SiOCH model surface of methylated a-SiO2 (2.8 Si-CH3/nm², 1.4 OH/nm²), bis(ethylcyclopentadienyl)ruthenium adsorbed on a full inhibitor layer of benzoic acid (bound by PhCOOH + OH* → C7H5O2* + H2O; 0.7 per nm²), supercell area 1.45 nm², p_gas = 10 Pa by transition-state theory on ωB97M-V//r2SCAN+rVV10 (remark: not checked against measurements; one patch of a glass that a learned potential made; the slab may have a lower form; with estimated vibrations) => log10 of the fractional coverage of physisorbed or chemisorbed intact molecules in equilibrium with the gas at 250 °C, not counting reactions -6.4
pristine Ru(0001), (benzene)(1,3-cyclohexadiene)ruthenium adsorbed on a full inhibitor layer of acetic acid (bound by AcOH → C2H3O2* + ½ H2; 7.6 per nm²), supercell area 1.57 nm², p_gas = 10 Pa by transition-state theory on optB88-vdW//r2SCAN+rVV10 (remark: not checked against measurements; with estimated vibrations) => log10 of the fractional coverage of physisorbed or chemisorbed intact molecules in equilibrium with the gas at 250 °C, not counting reactions -9.8
bare W(110), MoOF4 adsorbed on a full inhibitor layer of (dimethylamino)trimethylsilane (bound by SiMe3(NMe2) → SiC5H14N* + ½ H2; 2.0 per nm²), 1.48 nm² cell, gas at 10 Pa by transition-state theory on r2SCAN+rVV10 (remark: not checked against measurements; with estimated vibrations) => log10 of the fractional coverage of physisorbed or chemisorbed intact molecules in equilibrium with the gas at 400 °C, not counting reactions -0.2
a-Si3N4 with 4.3 NH2/nm² and 4.3 NH/nm², MoF6 adsorbed, supercell area 1.16 nm², p_gas = 10 Pa by transition-state theory on rev-vdW-DF2//r2SCAN+rVV10 (remark: not checked against measurements; one patch of a glass that a learned potential made; the slab has a lower form) => log10 of the fractional coverage of physisorbed or chemisorbed intact molecules in equilibrium with the gas at 250 °C, not counting reactions -5.5